Task: estimate the PET-OMat-S+D3(BJ) (machine-learned potential) result for Al2Zn2S5 (P-3m1).
Answer: ΔEf -0.91 eV atom⁻¹

Task: estimate the PBE+D3(BJ) result for AlBiSe2Te (R3m).
Answer: ΔEf -0.42 eV atom⁻¹

Task: estimate the DFT-PBE result for AgInSe (P4/mmm).
Answer: ΔEf 0.05 eV atom⁻¹

Task: estimate the PBE+D3(BJ) result for CuInCl4 (P2/m).
Answer: ΔEf -0.91 eV atom⁻¹

Q: What does WC give for MoHf4N5 (R-3m) (remark: doubtful: it includes the strain energy of another functional's geometry)?
A: The ΔEf is -1.58 eV atom⁻¹.

Q: What does DFT (LDA) give for Zn2Hg2SeSTe2 (Pmm2)?
A: The ΔEf is -0.34 eV atom⁻¹.

Q: What does DFT-PBEsol give for GeHfO4 (P312)?
A: The ΔEf is -2.50 eV atom⁻¹.

Q: What does BLYP give for AgPdNi2Si4 (Pm)?
A: The ΔEf is -0.01 eV atom⁻¹.

Task: estimate the SevenNet-l3i5+D3(BJ) (machine-learned potential) result for Na2La2Sn3O10 (I4/mmm).
Answer: ΔEf -2.21 eV atom⁻¹

Task: estimate the DFT-PBEsol result for Sn3CuNi (P3m1) (remark: doubtful: it includes the strain energy of another functional's geometry).
Answer: ΔEf -0.01 eV atom⁻¹

Task: estimate the DFT-PBE result for Ni2FePt (R3m).
Answer: ΔEf -0.01 eV atom⁻¹

Task: estimate the PET-MAD-S 1.6 (machine-learned potential) result for Ge3Si3N8 (Cc).
Answer: ΔEf -0.73 eV atom⁻¹